Computed values

r2SCAN ΔSCF gives Al on the Y site complexed with Si on the Y site in bixbyite Y$_2$O$_3$ (charge -1, on the Y site with 6 O at 2.28 Å and the Y site with 6 O at 2.25 to 2.33 Å, atom: Si with 3 O at 1.73 to 1.81 Å, part of the defect) (remark: such values missed their lab check; the frozen core may make Si's shifts 10 to 20% too large) a ΔE$_B$(Si 2p) relative to Si_Y (q = +1) of -2.38 eV, an initial-state term of ΔE$_B$(Si 2p) (reference: Si on the Y site, defect charge +1) of -1.87 eV and a final-state relaxation contribution to the Si 2p BE shift (reference: Si on the Y sublattice at charge +1) of -0.51 eV.
RPBE on r2SCAN geometries gives Be on V's site in VN [P-6m2] (remark: not checked against measurements; a structure wasn't relaxed in its final electronic state) a solution energy of Be relative to bulk Be and bulk V of 3.24 eV.
PBEsol ΔSCF on r2SCAN+rVV10 geometries predicts that a C atom (in C2H6In; bonded to 3 H and In; one of 2 alike) of reacted InMe3 (split into C2H6In (on O) and CH3 (on Al)) on bare amorphous Al2O3 (coverage 0.90 per nm²) (remark: not checked against measurements; one small patch, and a learned potential made the glass; other products may be lower) has an E$_B$(C 1s) − E$_B$(C 1s, C bonded to 3 H and In in gas-phase InMe3) of -0.03 eV.
r2SCAN+rVV10 predicts that the etch step *Hf + *OH + HBr(g) → *Hf-Br + H2O(g) (HBr turning OH into H2O) on aminated monoclinic HfO$_2$(001), with 3.8 bridging NH$_2$ and 3.8 bridging OH per nm² (in-plane supercell area: 1.06 nm2) (remark: the path doesn't form the gaseous product; the surface is metastable, as it has a lower form) has a zero-point energy contribution to the activation energy from the adsorbed state of -0.04 eV and a ΔZPE‡ (separated reactants → TS) of 0.01 eV.